YAlWS6 (P312); PET-MAD-S 1.6 (machine-learned potential); lowest optical phonon at the zone centre (negative if imaginary): -62.32 cm⁻¹